First-principles data

Compound; Case; Theory; Remark; Result
Ir(100) with adsorbed cyclo-CH₂CH₂CH₂CH₂CH₂CH₂; -; rev-vdW-DF2; -; "length of the longest C-C bond within the adsorbed species 1.53 angstrom; length of the C–H bond in the adsorbed state 1.14 angstrom"
Mo(PhEt)2 adsorbed on Mo(321) precovered with 9.0 NH per nm²; 1.67 nm² cell, PhEt: ethylbenzene; rev-vdW-DF2; the search may have missed a lower arrangement of the layer; "length of the longest C-C bond within the adsorbed species 1.53 angstrom; longest molybdenum-carbon bond length in the adsorbate 2.29 angstrom"